Simulation summary

HSE06 on r2SCAN geometries predicts that an O atom (bonded to 1 In and 2 Ga; 2.71 Å from the defect) at interstitial H (charge -1; as H on metal; nearest metals In at 2.1 Å, In at 2.1 Å, Zn at 2.7 Å, Ga at 2.7 Å and In at 2.7 Å) in InGaZnO4 (amorphous) (remark: such values missed their lab check; a learned potential made the glass; usually not the lowest form at this charge) has a quadrupole coupling C_Q of ¹⁷O of 5.10 MHz.